First-principles data

PET-OMat-S (machine-learned potential) run on ZrCeS₄ (space group P4/mmm), (1+1) SL finished: ΔHf = -1.52 eV per atom
AM05 run on Ni₄LuYSb₂ (space group P-3m1), (2+2) SL finished: density of states within about 0.4 eV of the Fermi energy = 0.628 states/eV per atom
WC run on SrNa₂SeS (space group P-3m1), (2+2) SL finished: CBM effective mass = 0.24 mₑ
rMS-RPBEl run on PtIrCaSi₂ (space group P4/nmm) finished: density of states within about 0.4 eV of the Fermi energy = 0.354 states/eV per atom